{"formula": "Ba6ZrSe5S3", "sg": "Fmm2", "xc": "optB88-vdW", "electron effective mass m* [m₀]": 0.61}
{"formula": "LuTeH", "sg": "P-6m2", "xc": "r2SCAN+D4", "remark": "doubtful", "electron effective mass m* [m₀]": 0.29}
{"formula": "Li3Lu2ScSe6", "sg": "P-31m", "xc": "WC", "electron effective mass m* [m₀]": 0.53}
{"formula": "AuAlSe2", "sg": "C2/c", "xc": "rMS-RPBEl", "electron effective mass m* [m₀]": 0.29}
{"formula": "ordered BeZn0.5Hg0.5Se2", "sg": "I-4", "xc": "r2SCAN", "electron effective mass m* [m₀]": 0.19}
{"formula": "Al5P3Se3", "sg": "Pmm2", "xc": "PBEsol", "remark": "doubtful", "electron effective mass m* [m₀]": 0.37}
{"formula": "AlInGaBAs4", "sg": "Pm", "xc": "MS1", "electron effective mass m* [m₀]": 0.20}
{"formula": "Mg3Hg2ZnS6", "sg": "P3m1", "xc": "r2SCAN", "electron effective mass m* [m₀]": 0.20}
{"formula": "FrScTe2", "sg": "P6_3/mmc", "xc": "PBEsol", "electron effective mass m* [m₀]": 0.52}
{"formula": "stannite Ag2ZnSnTe4", "xc": "HSE06", "electron effective mass m* [m₀]": 0.07}
{"formula": "CaCdAsH", "sg": "P63mc", "xc": "LDA", "electron effective mass m* [m₀]": 0.18}
{"formula": "Ag2SiTeO6", "sg": "R3", "xc": "r2SCAN", "electron effective mass m* [m₀]": 0.31}
{"formula": "BeZn2SeTe2", "sg": "P6_3mc", "xc": "r2SCAN", "electron effective mass m* [m₀]": 0.16}
{"formula": "Cs2HOCl", "sg": "P2_1/m", "xc": "PBEsol", "electron effective mass m* [m₀]": 0.39}
{"formula": "CaCd2ZnTe4", "sg": "R3m", "xc": "LDA", "electron effective mass m* [m₀]": 0.09}
{"formula": "ordered In0.6Ga0.4P", "sg": "R3m", "xc": "PBEsol", "electron effective mass m* [m₀]": 0.07}